DFT results

Formula & Symmetry & System & Theory & Result \\
\hline
(100)-oriented tetragonal SnSc$_3$O surface & P4/mbm, tetragonal & film thickness 12.3 Å & r2SCAN & density of states within about 0.2 eV of the Fermi level 0.901 states/eV per atom \\
orthorhombic Ag$_3$Cu$_5$Pd & Imm2, orthorhombic & - & PBEsol & formation energy 0.04 eV/atom \\
monoclinic Al$_3$Ta$_2$Hf$_4$C$_3$ & C2/c, monoclinic & neutral $\mathrm{V_{C}}$ (site 1 of 2), pure-element reservoirs, 24-atom supercell & PBEsol & formation energy 3.48 eV \\
YAgSn & P63mc & (10-10) surface, 12.1 Å film & r2SCAN & surface energy 1.37 J/m2 \\
tetragonal BiSr$_3$S$_4$ & I4/mmm, tetragonal & neutral $\mathrm{H_{i}}$, calculated in a cell of 32 atoms & vdW-DF3-opt1 & density of states within about 0.4 eV of the Fermi level 0.136 states/eV per atom \\
Ti5Ta5W2 & C2/m & neutral W-on-Ta antisite (site 3 of 3), 36-atom cell & r2SCAN & density of states within about 0.4 eV of the Fermi level 1.245 states/eV per atom \\
tetragonal Co$_2$NbMg & P4/mmm, tetragonal & - & PBEsol & lattice constant a 3.025 Å; lattice constant c 6.083 Å; density 7.015 g/cm³; mean distance to the nearest neighbour 2.580 Å; shortest distance between two atoms 2.532 Å \\
(010)-oriented monoclinic CsAsH surface & C2/m, monoclinic & film thickness 14.1 Å & MS0 & electron affinity 1.96 eV \\